Computed values

* reaction Ir(EtCp)(chd)* → Ir(EtCp)* + chd* on Ir(111) precovered with 3.7 NH per nm², 1.61 nm² cell, chd: 1,3-cyclohexadiene: r2SCAN+rVV10//rev-vdW-DF2 (remark: the same calculation in rev-vdW-DF2 missed its lab check on clean surfaces' barriers; the layer has a lower arrangement that the search missed; the search may have missed a lower arrangement of the layer; the clean surface's value is doubtful; DFT didn't follow the whole path; it binds differently on the clean surface) TS energy shift, covered minus clean surface, gas-referenced 1.55 eV
* the reaction SiH2Cl2* → SiH2Cl* + Cl* on Co/Si-terminated CoSi(100) precovered with 1.3 iPr-amd per nm², 1.56 nm² cell, iPr-amd: N,N'-diisopropylacetamidinate: rev-vdW-DF2 (remark: this method missed its lab check on clean surfaces' barriers; the barrier may be too high, as the path starts above the reactants' lowest state; the clean surface's value is doubtful; the clean surface's cell may differ in width) TS energy shift, covered minus clean surface, gas-referenced 0.05 eV